DFT results

* Co3Ta(0001) in P63/mmc, thickness t = 10.3 Å: r2SCAN theoretical band gap 0.00 eV
* TaNbP2 in Pc, (010) surface, 4.7 Å film: LDA (remark: doubtful: it includes the strain energy of another functional's geometry) surface energy 2.54 J/m2
* ordered Pt3Ge1.5Si0.5 in C2/m: LDA density of states within about 0.4 eV of the Fermi level 0.365 states/eV per atom
* Cd16Al2Mg3Te21 in Cm, near pair: mBEEF (remark: doubtful: it includes the strain energy of another functional's geometry) interaction energy of the pair (negative for attraction) 0.051 eV